Calculated properties

Crystal, System, Method, Remark, (+2/+1) charge transition level above the Ge VBM [eV], (+2/0) charge transition level above the Ge VBM [eV], (+1/0) charge transition level above the Ge VBM [eV]
vacant O site near the junction of GeO2 with the (111) surface of Ge, "4.7 Å into the amorphous GeO2 from interface 1, at a site bonded to 2 Ge", r2SCAN, one site in one model; one charge is only metastable; the same calculation in HSE06 missed its lab check, -0.41, -1.09, -1.77